Calculated properties

Formula & Space group & Functional & Remark & E$_{mix}$ (ref. Cs$_2$AgSbI$_6$ and Rb$_2$AgSbI$_6$, both P4/mmm) [meV/atom] \\
\hline
CsRbAgSbI$_6$ & P4mm & GGA-PBEsol & doubtful: the cell and its end members may not have kept one structure & -0.522 \\